[DFT-HSE06] monoclinic gallium sesquioxide, hafnium-lithium pair (Hf_Ga–Li_Ga), charge 0, spin 1/2, on the Ga site with 6 O at a mean 2.00 Å and the Ga site with 6 O at a mean 2.00 Å, about C1 symmetry, nucleus: O with 2 Ga at 1.80 to 1.81 Å and 1 Li at 1.98 Å, 2.91 Å from the atom with the most spin: isotropic ¹⁷O hyperfine coupling a = -8.72 MHz, axial ¹⁷O hyperfine coupling b (A∥ = a + 2b) = -5.95 MHz, quadrupole coupling eQVzz/h of ¹⁷O = 5.77 MHz, field-gradient asymmetry η = 0.55, net spin on the atom (in its Voronoi cell) = 0.033 electrons, net s spin on the atom (in its PAW sphere) = 0.001 electrons
[r²SCAN+rVV10] initially bare amorphous Al2O3, after replacing 2.7 O per nm² by 2 Br each, 1.11 nm² cell (remark: a rebuilt layer, which a real surface needn't reach; one patch of a glass that a learned potential made): mean Bader charge (added Br bonded to 1 Al) = -0.79 e, mean Br-Al bond length (added Br bonded to 1 Al) = 2.276 Å
[G0W0@ωB97X-D3(BJ)//ωB97X-D3(BJ)] gaseous NiF(iPr-amd), name: (N,N'-diisopropylacetamidinato)fluoronickel (remark: not checked against measurements): binding energy of occupied level 19 (counted from the highest, with levels of like energy grouped) = 12.8 eV, binding energy of occupied level 20 (counted from the highest, with levels of like energy grouped) = 13.0 eV, binding energy of occupied level 21 (counted from the highest, with levels of like energy grouped) = 13.0 eV, binding energy of occupied level 22 (counted from the highest, with levels of like energy grouped) = 13.7 eV, binding energy of occupied level 23 (counted from the highest, with levels of like energy grouped) = 13.7 eV, binding energy of occupied level 24 (counted from the highest, with levels of like energy grouped) = 13.8 eV
[r²SCAN with semicore states] amorphous indium gallium oxide with an atomic In:Ga ratio of 2:1, In atom (bonded to 7 O at 2.13 to 2.65 Å), defect-free, melt-quenched sample 4 (remark: such values missed their lab check, which had only other elements; a learned potential made the glass): quadrupole coupling C_Q of ¹¹⁵In = -149 MHz
[RPBE//rev-vdW-DF2] reaction N2H4* → 2 NH2* on Ru(0001) precovered with 2.0 tmm per nm², 1.02 nm² cell, tmm: trimethylenemethane: activation barrier from the adsorbed reactant = 0.29 eV, reverse activation barrier from the separately adsorbed products = 2.10 eV, energy of the transition state less that on the clean surface, both relative to the gas = 0.51 eV
[r²SCAN+rVV10] tetragonal (P42/nmc) ZrO2 co-doped with 3.12 at.% Si and 3.12 at.% Ti (cation basis), cell and ions relaxed to zero stress, single Zr30SiTiO64 SQS cell: volume per cation site = 33.47 Å³
[HSE06 on r²SCAN geometries] amorphous indium gallium oxide with an atomic In:Ga ratio of 3:1, In atom (bonded to 6 O; 2.41 Å from the defect) at interstitial H (charge +1; as a hydroxyl; nearest metals In at 2.4 Å, In at 2.6 Å, In at 2.6 Å, In at 2.8 Å and In at 2.9 Å) (remark: such values missed their lab check, which had only other elements; a learned potential made the glass): quadrupole coupling C_Q of ¹¹⁵In = -155 MHz
[rev-vdW-DF2] reaction Al(C2H5)(CH3O)* → Al(C2H5)* + CH3O* on Al-terminated D0₂₃-ZrAl3(110) (remark: this method missed its lab check): activation barrier from the adsorbed reactant = 0.59 eV
[transition-state theory on RPBE with PBEsol's prefactor] single Al adatom at an A-type step on Al(111) with 50% Ti in the edge row, at every other site (remark: the same calculation in r2SCAN+rVV10 missed its lab check on barriers; the slab's magnetism may be an artefact; the added element's arrangement is assumed): rate per path of hopping along the step's foot (25 °C) = 340 s⁻¹, rate per path of hopping along the step's foot (100 °C) = 39000 s⁻¹, rate per path of hopping along the step's foot (250 °C) = 8.8e+06 s⁻¹, rate per path of hopping along the step's foot (400 °C) = 1.8e+08 s⁻¹
[RPBE on rescaled PBEsol geometries] cubic cobalt metal in Fm-3m, no. 225, suspended (110)-oriented film, 1.84 nm in thickness,, 15-monolayer film, J ∥ [1-10], 300 K (remark: not checked against measurements; a lower magnetic state may have been missed): ballistic conductance per width = 31.5 G₀/nm, ballistic conductance per cross-sectional area = 1.30 ×10¹⁵ S/m², ratio to the bulk's ballistic conductance per area = 0.813, ratio to the bulk's conductivity (at the same constant relaxation time) = 0.805, share of the ballistic conductance in the majority spin channel = 41 %
[harmonic transition-state theory on RPBE//rev-vdW-DF2] the reaction CCHCHCHCHC* → CCHCHCHCC* + H* on Ir(111) precovered with 3.9 N per nm², 1.03 nm² cell: log10 of the backward rate constant in s⁻¹ (300 °C, per site at unit coverages) = 3.2
[r²SCAN molecular dynamics] WSe2 monolayer, one impact of a neutral 15 eV Ar atom, incident along the normal, aimed at a point 0.1 Å from the highest W atom, on a line that passes 1.84 Å from Se at the top and 1.87 Å from Se at the top, slab at 0 K (remark: one trajectory, not a mean): greatest depth of the Ar (below the host's highest atom, negative above it) = -0.74 Å, closest approach of the projectile to any Se atom = 2.15 Å, closest approach of the projectile to any W atom = 2.43 Å, greatest recoil energy of any of the slab's Se atoms = 1.62 eV, greatest recoil energy of any of the slab's W atoms = 1.55 eV
[DD-r²SCAN] zinc-blende gallium(III) antimonide, chromium substituting for gallium, net magnetization 3 μB (q = 0), 4 μB (q = -1) (remark: may be a broken-symmetry spin state; such values missed their lab check): vertical emission energy if radiative (electron capture at charge 0) = 0.30 eV, vertical photoionization energy (electron release from charge -1) = 0.44 eV, vertical emission energy if radiative (hole capture at charge -1) = 0.26 eV, vertical photoionization energy (hole release from charge 0) = 0.41 eV
[rev-vdW-DF2//r²SCAN+rVV10] adsorbate-free Ge(100) reconstructed p(2×2) with buckled dimers, reaction SiCl4 → SiCl3* + Cl* (dissociative adsorption), in-plane supercell area 1.28 nm² (remark: r2SCAN+rVV10 missed its lab check on barriers): activation barrier (from the adsorbed state) = 0.41 eV, transition-state energy (relative to the separated reactants) = 0.02 eV, reverse barrier = 1.34 eV, overall barrier (largest rise from any state to a later one) = 0.41 eV
[B3LYP-D4/C-PCM] the third intermediate in the aqueous cleavage of the Si-N bond of SiF3-N(SiH3)2 (a cluster model of silicon nitride) by H3PO4, 2 further explicit waters, etchant at 1 mol/L, associative path; at this point: adduct: Si-N distance (bond to the leaving group) = 1.954 Å, Si-O distance (new bond) = 1.658 Å, angle between the new bond and the bond to the leaving group = 89 degrees
[DFT-r2SCAN] zinc-blende ZnSe, hydrogen-hydrogen pair (H_i–H_i), charge 0, D2d symmetry, local vibrational mode: the 3rd highest of 3, mainly a rattling of the whole H2 molecule: harmonic wavenumber = 600 cm-1, harmonic wavenumber (64-site cell, one k-point) = 607 cm-1, harmonic wavenumber (D in place of H at both of the defect's H) = 428 cm-1
[DFT-r2SCAN] MoSi2 in I4/mmm, cleavage through a sheet of Fe on Mo sites in the (001) plane, C11b structure, 2.44 Fe per nm² or 1 per 4 primitive cells of the plane, neutral cell, cut between atomic planes 1.33 Å apart, with Si outermost on both sides, with Fe on the relaxed surface after cleaving: Bader charge of Fe = -0.34 e, shortest Fe-Si distance = 2.308 Å, height of Fe above the outermost host atom = -1.49 Å, magnetic moment of Fe = 1.42 μB
[DFT-PBEsol] amorphous InGaZnO4 with 6.9 OH per nm², band of the Sn-O stretch of O bonded to Ga, In and Sn (mixed with the In-O stretch of O bonded to Ga, In and Sn; Ga-O stretch of O bonded to Ga, In and Sn; one mode per cell) at the reacting site after the step O-SnMe3* + H2O → O-SnMe2(OH)* + CH4 (earlier: SnMe4 binds at O-H and loses Me as CH4), 1.2 nm² cell (remark: one small patch, and a learned potential made the glass; another conformer than in r2SCAN+rVV10; the product may have lower forms): mean length of the stretching bonds = 2.050 Å
[rev-vdW-DF2] adsorbed cyclo[CCHCHCHCHCH] on TiSi2(131) in the C54 structure with Si/Ti termination (lattice axes ordered a < b < c): shortest bond from adsorbate C to surface Si = 1.90 Å, shortest bond from adsorbate C to surface Ti = 2.28 Å, longest C-C bond length within the adsorbate = 1.44 Å
[DD-RSH-CAM + a hydrogenic model with r²SCAN's band mass] rhombohedral Bi2Te3 in R-3m, Pb on Bi's site (remark: spin-orbit coupling matters here, and is left out; this method missed its lab check): transition level above valence band (0/-1) = 0.00 eV, transition level below conduction band (0/-1) = 0.70 eV
[PBE0-D3(BJ)//ωB97X-D3(BJ)] gas-phase dissociative electron attachment e⁻ + TeMe(OtBu) → TeMe⁻ + OtBu (remark: not checked against measurements): thermochemical threshold energy at 0 K = 0.48 eV
[PW6B95-D3(BJ)//ωB97X-D3(BJ)] the gas-phase protolysis Ni(EtCp)2 + HCl → Ni(EtCp)Cl + EtCpH, EtCpH: 1-ethylcyclopentadiene (remark: the same calculation in ωB97M-V missed its lab check on transition metals' reaction enthalpies): reaction enthalpy at 298 K = 8.8 kJ/mol
[PBE0-D3(BJ)/SMD//B3LYP-D4 with 12 explicit outer waters] complexation of aqueous [RuO(OH)4] by C3H4O4 to form [RuO2(C3H3O4)(OH)(H2O)] with loss of H2O, ligand, in any protonation state: malonate (remark: not checked against measurements, and ωB97M-V/SMD's mean absolute error on binding constants is 2.5 log units; a structure keeps a stray imaginary mode): log10 of the equilibrium constant at 25 °C = 4.7
[r²SCAN+rVV10] OH-terminated amorphous SiO2 (4.1 OH nm⁻²), band of the Hf-O stretch of OH bonded to Hf (the lower in wavenumber of 2 such; one mode per cell) at the reacting site before the step O-H* + O-Hf(OH)3* → (O)2Hf(OH)2* + H2O (earlier: HfCl4 binds at O-H and loses Cl as HCl, then H2O replaces the grafted group's Cl with OH, releasing HCl (three times)), 1.5 nm² per periodic cell (remark: not checked against measurements; one small patch, and a learned potential made the glass): infrared intensity (per cell, field normal to the surface) = 10 km/mol